DFT results

| formula | system | theory | Wiberg bond order from Y to the ligand's phenolic O | lowest Y–O(H2O) WBI | greatest Y–O_w Wiberg index among the water ligands |
|---|---|---|---|---|---|
| [Y(C₆H₄O₂)(H₂O)₇]⁺(aq) | capped square antiprismatic, singlet, ligand bound by 2 phenolic O; ligand, in any protonation state: catecholate | ωB97M-V/SMD//B3LYP-D4 with no outer waters | 0.44 | 0.21 | 0.28 |